DFT results

- In3Ga3Al2P2As6 (C2): HSE06 hybrid DFT (remark: doubtful: it includes the strain energy of another functional's geometry) mixing energy relative to In3AlPAs3 and Ga3AlPAs3 in the Pmm2 structure 7.263 meV/atom
- AlH3 (Cmcm), neutral Al vacancy (site 1 of 2), 72-atom cell, Al-rich: HSE06 hybrid DFT (remark: doubtful: it includes the strain energy of another functional's geometry) defect formation enthalpy ΔHf 4.20 eV